First-principles data

With r2SCAN+D3(BJ)-ATM, we obtain for WSiGe (P3212, no. 153) a formation energy of 0.0 eV/atom. With r2SCAN, we obtain for Ba4As3 (I-43d, no. 220) a formation energy of -1.3 eV/atom. With LDA, we obtain for CuO (P63/mmc) a formation energy of -0.5 eV/atom. In the lab, CuO (tenorite, C2/c) shows a formation enthalpy of -37.6 kcal/mol, or -0.815 eV/atom (298 K). Calculations on ordered Si0.5Ge0.5 (Cm, no. 8) with LDA (remark: doubtful: it includes the strain energy of another functional's geometry) yield a formation energy of 0.0 eV/atom.